DFT results

* bare m-ZrO2(-111) surface, ordered monolayer of the carboxylic acid C12H25NO2 (R-COOH → RCOO* + H*, R = 11-aminoundecyl, H* on a surface anion), surface density 2.25 molecules per nm², 1 in each cell: rev-vdW-DF2 (remark: not checked against measurements) energy of reaction per attached molecule starting from the unfunctionalised substrate and the gas (negative if downhill) -3.20 eV, SAM formation energy per area vs the unfunctionalized surface and gas-phase precursor (favorable when negative) -7.2 eV/nm²